First-principles data

TiPt₂Al₄ in No. 166, (101̄1) surface, slab thickness = 10.9 Å by HSE12s (remark: doubtful: it includes the strain energy of another functional's geometry) → surface energy 1.88 J/m2
BaCuSbSe₃ in No. 11, (010) surface, slab thickness = 6.2 Å by HISS (remark: doubtful: it includes the strain energy of another functional's geometry) → surface energy 0.45 J/m2
La₂STe₂ in No. 36, (110) surface, slab thickness = 8.7 Å by vdW-DF3-opt1 (remark: doubtful: it includes the strain energy of another functional's geometry) → surface energy 0.79 J/m2
Mn₅Si in No. 123, (110) surface, slab thickness = 5.8 Å by DFT-r2SCAN (remark: doubtful) → surface energy 1.28 J/m2
Ta₆Nb in No. 12, (100) surface, slab thickness = 15.4 Å by r2SCAN+SOC (remark: doubtful: it includes the strain energy of another functional's geometry) → surface energy 2.76 J/m2
Hf₆C₃N₂O in No. 12, (100) surface, slab thickness = 6.8 Å by DFT-HSE06 (remark: doubtful: it includes the strain energy of another functional's geometry) → surface energy 2.03 J/m2
SrSiV₂O₈ in No. 147, (112̄0) surface, slab thickness = 7.9 Å by DFT-HSE06 (remark: doubtful: it includes the strain energy of another functional's geometry) → surface energy 2.65 J/m2
BaTiH₄ in No. 166, (112̄0) surface, slab thickness = 5.2 Å by DFT-r2SCAN → surface energy 0.06 J/m2
InAl2N3 in Cc, (010) surface, 4.9 Å film by r2SCAN+D3(BJ) → surface energy 2.34 J/m2
KIrSe₂ in No. 166, (112̄0) surface, slab thickness = 7.7 Å by N12-SX (remark: doubtful: it includes the strain energy of another functional's geometry) → surface energy 0.83 J/m2
Y3Se2 in R-3c, (11-20) surface, 13.7 Å film by DFT-PBEsol → surface energy 0.96 J/m2
Zr6ZnSb2 in P-62m, (10-10) surface, 13.2 Å film by MACE-MPA-0 (machine-learned potential) → surface energy 1.30 J/m2